First-principles data

Q: What does rev-vdW-DF2//r2SCAN+rVV10 give for the etch reaction HfF4(s) + 3 C2H6(g) → HfF(C2H5)3(g) + 3 HF(g) of HfF4 bulk phase (C2/c) (remark: only r2SCAN+rVV10 has a lab check's verdict)?
A: The overall energy of reaction per atom etched is 9.26 eV.